Compound  Symmetry  Case  Functional  Remark  Result
perovskite (BaTiO3)_8 containing 4 substitutional Sn at Ti positions  -  one quasi-random cell, stress-free, space group Cc  r2SCAN+rVV10  not checked against measurements  relative contribution of O orbitals to the VB edge 0.99; Ti contribution to the conduction band minimum 0.78; O contribution to the conduction band minimum 0.14; Sn contribution to the conduction band minimum 0.07
InGaZnO4 in a low-density amorphous state at 5.53 g/cm³  -  O atom (bonded to 1 In, 2 Ga and 1 Zn at 1.84 to 2.27 Å), pristine, quenched model 1  r²SCAN  such values missed their lab check; a learned potential made the glass  ¹⁷O quadrupole coupling C_Q (eQV_zz/h) -2.98 MHz; asymmetry parameter of the nuclear quadrupole interaction 0.47
bare Ru(0001) surface  -  surface Ru atom (bonded to H and 9 Ru, and to C of the adsorbate; 0.1 Å above the adsorbate-free surface's top heavy atom) beside the adsorbed product of the step OMe* → H2C=O* + H* (earlier: OMe is adsorbed alone), θ = 0.99 nm⁻²  RPBE ΔSCF on r2SCAN+rVV10 geometries  the product may have lower forms  binding energy Eb of the ruthenium 3d5/2 level with respect to the Fermi energy after calibration to one experimental line 279.69 eV; ruthenium 3d5/2 core-electron binding energy shift (ΔCEBE) from the same level in the substrate -0.31 eV
NZr  Fm-3m, #225  free-standing 0.69 nm thick (100) film, 3 monolayers, 300 K, transport along [001]  r²SCAN  not checked against measurements  ballistic conductance per unit width 8.12 G₀/nm; ballistic electrical conductance divided by cross-section area 0.916 ×10¹⁵ S/m²; ballistic conductance per unit area relative to bulk 0.872; conductivity ratio σ/σ_bulk assuming equal, constant relaxation times 0.770
bare Co(0001)  -  F atom (in F5Mo; bonded to Mo, and to Co of the surface; one of 2 alike) of the adsorbed product of the step MoF6 → MoF5* + F*, coverage 1.19 per nm²  r2SCAN on r2SCAN+rVV10 geometries  the product may have lower forms  ground-state q_Bader(F) -0.67 e; F Bader charge (core-hole state, incl. hole charge) -0.02 e; adsorbate's uptake of Bader electrons in response to core ionisation (overstates the charge transfer) 0.61
amorphous Si3N4 with 4.3 NH2 and 4.3 NH per 100 Å² of surface  -  reaction PhSH → SPh* + H* (by S-H scission, opening one of the surface's Si-N bonds; PhSH = benzenethiol), surface cell area 1.16 nm²  ωB97M-V//r2SCAN+rVV10  r2SCAN+rVV10 missed its lab check on barriers; a lower path may exist; its edge-sharing tetrahedra may be unusually reactive; one patch of a glass that a learned potential made; the slab has a lower form  ETS − EIS, with the adsorbed state as initial state (IS) 0.76 eV; ΔETS (vs. separated reactants) -0.09 eV
amorphous SiO2 with one OH group to six Si (modelled as Si36O75H6)  -  one H2 molecule, at one cell's bottleneck, in a ring of 10 Si and 10 O atoms, centred 1.65 Å from the nearest atom of the undisturbed glass, closest contact H to H 2.01 Å  rev-vdW-DF2 on r2SCAN+rVV10 geometries  not checked against measurements; the glass is a bond-switching model  overall permeation barrier along the optimal minimum-energy path (MEP) through the glass, referenced to the isolated gas species 0.48 eV; bottleneck energy of the easiest diffusion path through the glass, relative to the most stable site 0.61 eV
pristine W(110)  -  HfI4 adsorbed on a full inhibitor layer of acetylacetone (enol) (bound by Hacac → C5H7O2* + ½ H2; 2.7 per nm²), surface cell area 1.48 nm²  optB88-vdW//r2SCAN+rVV10  not checked against measurements  molecular ΔE_ads (negative for binding) -0.68 eV
CSi  P63mc, #186  Ti on Si's site at the Si core of the basal 90° Shockley partial, 4H polytype, Burgers vector 1/3⟨1-100⟩, line along ⟨11-20⟩, glide plane (0001), core structure: glide set, with the single-period reconstruction, one defect per 12.3 Å of line  dielectric-dependent r2SCAN hybrid on r2SCAN geometries  the same calculation in r2SCAN missed its lab check in Si  binding energy to the dislocation in charge state 0 (positive = attractive) 0.74 eV
Al7N8Sc  Cm, #8  point defect Ge_Al, ordered-alloy cell, site 2a, N coordination number 4, mean interatomic distance to these N atoms 1.91 Å  G₀W₀@r2SCAN + r2SCAN relaxation energies  a charge may not be stable; the host's gap may be too narrow; not converged with the cell's size; not checked against measurements  (-/2-) charge transition level above the VBM 5.82 eV
(La,Gd):HfO2, tetragonal P42/nmc, 3.12% La plus 3.12% Gd cation-site substitution with compensating vacancies on 1.56% of O sites  -  fully relaxed Hf30LaGdO63 supercell, one special quasi-random structure  r2SCAN+rVV10  the tetragonal cell is distorted, and is tetragonal only on average  effective coordination number of La 7.9; mean La bond length 2.484 Å; effective coordination number of Hf 6.6; mean Hf bond length 2.132 Å; effective coordination number of Gd 7.9; mean Gd bond length 2.340 Å
thermal ALD of Rh on Rh(111) from Rh(C2H4)2Cp, then CH3CH2OH  -  doses: 10 Pa for 2 s then 100 Pa for 10 s, with 5 s purges  a mean-field microkinetic model on optB88-vdW//rev-vdW-DF2 (worse than guessing on published processes)  this model missed its lab check; the model has no sink for the precursor's carbon, so any that stays limits growth; no growth of Rh, with solid C favoured; that may be false, as this functional puts deposition too far uphill  net Rh growth per cycle at 100 °C 0.00 atoms/nm²; net Rh growth per cycle at 200 °C 0.00 atoms/nm²; net Rh growth per cycle at 300 °C 0.00 atoms/nm²; net Rh growth per cycle at 400 °C 0.00 atoms/nm²
amorphous SiO2 with 4.1 OH per nm²  -  reaction O-H* + Si2H6 → O-SiH2(SiH3)* + H2 (first ligand exchange), 1.45 nm² cell  HSE06-D3(BJ)//r2SCAN+rVV10 with a ωB97M-V cluster correction  not checked against measurements; one patch of a glass that a learned potential made  reactant adsorption energy (negative if bound) -0.63 eV; energy of the separated products relative to the separated reactants -1.08 eV; energy change on going from infinitely separated reactants to surface-bound products, before any desorb -1.13 eV; E_des of the gas-phase product 0.05 eV
elementary step CH2C(CH2)NH2* + * → CH2C(CH2)NH* + H* on CoSi2(111) with Si termination  -  -  optB88-vdW//rev-vdW-DF2  not checked against measurements  reaction energy at infinite separation of the adsorbed species -0.12 eV
OH-covered Cu2O(100) (5.6 bridging OH per nm²), a model for native Cu oxide  -  tetrakis(dimethylamido)hafnium adsorbed on a full inhibitor layer of 3-hexyne (bound by hexyne + H* → C6H11*; 2.8 per nm²), 1.43 nm² surface unit cell, gas-phase pressure of 10 Pa  transition-state theory on optB88-vdW//r2SCAN+rVV10  not checked against measurements; with estimated vibrations  lg θeq for molecular adsorption at 250 °C, with no reactions considered -8.6
fourth transition state in the aqueous cleavage of the Si-N bond of Si(NH2)2F-NHSiH3 (a cluster model of silicon nitride) by water  -  6 further explicit waters, in pure water, associative path; at this point: H transfer  ωB97M-V/SMD//B3LYP-D4  -  WBI(Si–N_leaving) 0.56; intrinsic atomic orbital partial charge on the central silicon atom 1.82 e; IAO partial charge of the leaving nitrogen atom -1.04 e
an isolated pair of neutral V and Rb atoms  -  lowest electronic state found, head-on collision, by centre-of-mass energy  scalar-relativistic LDA  not checked against measurements  turning-point distance for a collision energy of 1000 eV 0.564 Å; turning-point distance for a collision energy of 3000 eV 0.3893 Å
polar Pca2₁ orthorhombic HfO2  -  (001) film, equibiaxial strain -3%, single domain, long axis labelled 1, polarization axis labelled 3 with its sense taken from the fluorite parent  r2SCAN+rVV10  not checked against measurements  elastic stiffness C44 105 GPa; elastic stiffness C55 118 GPa; elastic stiffness C66 171 GPa
pristine Mo(110)  -  reaction RuCp2 → C10H9Ru* + H* (by C-H scission; RuCp2 = bis(cyclopentadienyl)ruthenium), 1.12 nm² surface unit cell, gas-phase pressure of 10 Pa  transition-state theory on optB88-vdW//r2SCAN+rVV10  r2SCAN+rVV10 missed its lab check on sticking probabilities; assumes that the H is carried off; crowded by its periodic images; the adsorbed molecule has a nearly broken bond  log10(r_net / s⁻¹) per site at 150 °C, competing reactions neglected 3.9; log10(r_net / s⁻¹) per site at 250 °C, competing reactions neglected 4.2; log10(r_net / s⁻¹) per site at 350 °C, competing reactions neglected 4.1; log10(r_net / s⁻¹) per site at 450 °C, competing reactions neglected 4.1
zinc-blende AsGa  F-43m, #216  point defect Cr_Ga, overall spin moment 2 μB when the defect charge is +1, 3 μB when it is 0  HISS  may be a broken-symmetry spin state; such values missed their lab check  Eem for electron capture at q = +1 (vertical, if radiative) 1.55 eV; vertical photoionisation energy for hole release from charge state +1 0.17 eV
gas-phase reaction [PbF2]2 → 2 PbF2  -  -  a collision-limit estimate on ωB97M(2)//PBE0-D3(BJ)  not checked against measurements  log10 of the upper limit to the high-pressure-limit rate constant (s⁻¹) at 200 °C -1.0; log10 of the upper limit to the high-pressure-limit rate constant (s⁻¹) at 300 °C 2.3; log10 of the upper limit to the high-pressure-limit rate constant (s⁻¹) at 400 °C 4.6
pristine Cu(111)  -  reaction [C4H9S]* + Hf(NMe2)4 → NMe2* + [C4H9S]Hf(NMe2)3* (Hf(NMe2)4 = tetrakis(dimethylamido)hafnium) at a full inhibitor layer of diethyl sulfide (bound by Et2S → C4H9S* + ½ H2; 2.7 per nm²), 1.48 nm² surface unit cell, gas-phase pressure of 10 Pa  transition-state theory on optB88-vdW//r2SCAN+rVV10  not checked against measurements; with estimated vibrations  log10 of the rate constant from the adsorbed state in s⁻¹ at 250 °C -9.9
ZnI + Cl channel of gas-phase ZnClI dissociation  -  -  CCSD(T)//ωB97X-D3(BJ)  not checked against measurements  bond dissociation energy D_0 4.39 eV
pair of neutral C and Ge atoms in vacuum  -  state: lowest found, energy reference: free atoms  scalar-relativistic MP2  not checked against measurements  E_int at R = 0.9 Å 46.58 eV; E_int at R = 1 Å 27.78 eV; E_int at R = 1.1 Å 15.52 eV; E_int at R = 1.2 Å 7.600 eV; E_int at R = 1.3 Å 2.631 eV; E_int at R = 1.4 Å -0.344 eV
adsorbed Al(Me-amd)(CH3)2 on CoAl(110) with Al/Co termination  -  Me-amd: N,N'-dimethylacetamidinate  RPBE//rev-vdW-DF2  the same calculation in rev-vdW-DF2 missed its lab check; a bond is so stretched that an adsorbate may be little more than its pieces  surface binding energy of the adsorbate, Eb (negative if bound) 0.02 eV; ΔE_form (ref. Al(s), CH4(g), NH3(g), H2(g)) 5.66 eV
free-standing (001) slab of polar orthorhombic (Pca21) ZrO2 with 6 cation layers  -  polar c axis, 1×2 supercell, 3 OH⁻ adsorbed on the positive surface and as many H⁺ on the negative surface per 53 Å² cell  r2SCAN+rVV10  not checked against measurements; sensitive to the arrangement of H; the k-mesh can miss a band edge  Eea relative to the bulk conduction-band edge (positively polarised face) 2.86 eV; bulk-referenced electron affinity (negative polarization face) 2.34 eV
alpha-Al2O3  R-3c, #167  point defect Co_i, overall spin moment 2 μB when the defect charge is +1, 1 μB when it is 0  r²SCAN  one charge is never the lowest (negative U); such energies were too low in their lab check  vertical defect-to-conduction-band transition energy, initial charge 0 3.28 eV; vertical PL energy, valence band hole captured by the defect at q = 0 3.87 eV
[ZnCl2(OH)(H2O)]− in water  -  singlet, tetrahedral structure  B3LYP-D4/C-PCM with no outer waters  -  O–H bond length for the most positively charged H 0.972 Å; vibrational ZPE 99.3 kJ/mol; Zn coordination number 4
Sc-doped layered hexagonal GaN (33.3% of cation sites, layers held flat)  -  -2% biaxial strain relative to the wurtzite phase's (0001) plane, one Ga32Sc16N48 SQS cell  LDA  the same calculation in HSE06 missed its lab check  computed VBM–CBM gap (counting any defect levels) 2.40 eV
conversion of adsorbed CH3N(C)CH2CNCH and adsorbed oxygen into adsorbed CH3N(C)CH2CNC and adsorbed OH on Ni(111)  -  -  harmonic transition-state theory on r2SCAN+rVV10//rev-vdW-DF2  the same calculation in rev-vdW-DF2 missed its lab check on barriers  log10 of the forward rate coefficient in s⁻¹ per surface site at 200 °C, for unit coverages of the reactants 1.8; log10 of the forward rate coefficient in s⁻¹ per surface site at 300 °C, for unit coverages of the reactants 3.9; log10 of the forward rate coefficient in s⁻¹ per surface site at 400 °C, for unit coverages of the reactants 5.3; log10 kb (s⁻¹ per site, unit coverages) at 300 °C 2.4
gas-phase reaction ZrCl3Br → ZrCl3 + Br  -  -  ωB97M-V//PBE0-D3(BJ)  not checked against measurements  reaction enthalpy for bond cleavage at 298 K 395.3 kJ/mol; Gibbs free energy of reaction at 298 K and 1 bar 356 kJ/mol; Gibbs free energy of reaction at 500 K and 1 bar 328 kJ/mol; Gibbs free energy of reaction at 700 K and 1 bar 301 kJ/mol
amorphous WO3 with 4.1 × 10¹⁴ OH/cm² (model of W native oxide)  -  reaction Ru(EtCp)2 → C14H17Ru* + H* (by C-H scission; Ru(EtCp)2 = bis(ethylcyclopentadienyl)ruthenium), 1.46 nm² surface unit cell, gas-phase pressure of 10 Pa  transition-state theory on r2SCAN+rVV10  this method missed its lab check on sticking probabilities; a higher saddle may lie on the way; an unconfirmed saddle; an upper limit; one patch of a glass that a learned potential made; with estimated vibrations  log10 of the pre-exponential factor for the reaction from the adsorbed state in s⁻¹ at 250 °C 12.8; log10 of the rate constant from the adsorbed state in s⁻¹ at 250 °C -2.9